{"formula": "Rb3CdI5", "sg": "I4/mcm", "xc": "HSEsol", "E_f [eV atom⁻¹]": -1.32}
{"formula": "beta-NaAlO2(100) surface", "xc": "DFT-r2SCAN", "remark": "on (100), nearest to Na and O", "r²SCAN barrier height ΔE‡ for dissociating adsorbed H2 [eV]": 0.34, "dissociative adsorption barrier of gas-phase H2 (r2SCAN) [eV]": 0.22, "energy of dissociatively adsorbed H2 with adjacent fragments, using the r²SCAN functional [eV]": 0.17, "H2 dissociation TS energy (r2SCAN) [eV]": 0.22}
{"formula": "Cu3As", "sg": "Pm-3m", "case": "(111) surface, slab: large", "xc": "the study of adsorption in HSE06 (starting from r2SCAN's structures)", "energy of sulfur adsorption with the Heyd–Scuseria–Ernzerhof (HSE06) functional [eV]": -0.607}
{"formula": "CuAlTeS", "sg": "Cc", "xc": "HSE06+D3", "average volume per atom [Å³ per atom]": 21.7}